DFT (r2SCAN) gives LiGa (Fd-3m) a B0 of 51 GPa.
r²SCAN+rVV10 predicts that SrRhSb (Pnma) has an atomic volume of 23.3 Å³ per atom.
DFT (r2SCAN) gives the (111) surface of monoclinic ZnZrNb2O8 (P2) a specific surface energy of 1.17 J m-2.
DFT (r2SCAN) gives triclinic Nb16NiRu8B16 (P1) (spin polarisation off) a computed bandgap of 0.00 eV.
DFT (r2SCAN) predicts that the (100) surface of monoclinic Ag2CdGeTe2S2 (C2) (remark: on (100), next to Ag and S) has a r2SCAN H2(g) dissociative chemisorption barrier of 1.489 eV, a H2 dissociated-state energy with the fragments next to each other (r2SCAN meta-GGA) of 1.28 eV and a transition-state energy ETS for dissociative adsorption of H2 (r²SCAN) of 1.49 eV.
DFT (r2SCAN) predicts that the (010) surface of orthorhombic Ti5ON4 (Immm) has a vacuum work function of 2.61 eV.
r²SCAN+rVV10 predicts that tetragonal Lu2IrIn (P4/mmm) has an elongation of the Wulff shape of 1, a flatness of the equilibrium crystal shape of 1.01, an average surface energy of the equilibrium crystal shape of 1.36 J m-2, an energy of formation of a 5 nm nanocrystal of -0.566 eV atom⁻¹ and a sphericity of the Wulff shape of 0.94.
r²SCANh gives rhombohedral CaVO2 (R-3m) a net spin moment of 0.00 μB per atom.